DFT results

Ta2Pd3Se8 (Pbam); r²SCAN; energy of formation -0.7 eV/atom
Pd5AgP (P4/mmm); r²SCAN; energy of formation -0.3 eV/atom